First-principles data

1. dissociation of adsorbed HCOOH into adsorbed COOH and H on Rh(100): optB88-vdW//rev-vdW-DF2 (remark: the same calculation in rev-vdW-DF2 missed its lab check) activation energy from the adsorbed reactant 0.32 eV, transition-state energy referenced to the vapour-phase reactant -0.51 eV